GGA-PBEsol gives ε-ZrH2 (I4/mmm) a near-Fermi-level density of states (DOS, window half-width ≈ 0.2 eV) of 0.193 states/eV per atom and an avg. Fermi velocity vF of 4.547 10⁵ m/s.
AM05 gives ordered Sc0.5In0.5N (R-3m, no. 166) a lowest zone-center optical phonon frequency (negative if imaginary) of 136.5 cm^-1.
HSEsol gives ordered In1.5Ga0.5S3 (R3, no. 146) (+3% biaxial strain in the (0001) plane) a calculated band gap of 0.88 eV.
HSE06@PBE gives Cd2Ta2O7 (Fd-3m) (-1.5% biaxial strain in the (001) plane) a calculated band gap of 3.62 eV. In experiments on unstrained Cd2Ta2O7 (Fd-3m), the band gap is 3.35 eV.